Simulation summary

## MgZn4Se5 in P3m1
r2SCAN results
energy above the convex hull: 14 meV/atom
E_coh: 2.99 eV/atom
D_calc: 4.82 g cm⁻³

## AlCrV2O6 in R3
r2SCAN+U results
energy above the convex hull: 27 meV/atom
D_calc: 4.78 g cm⁻³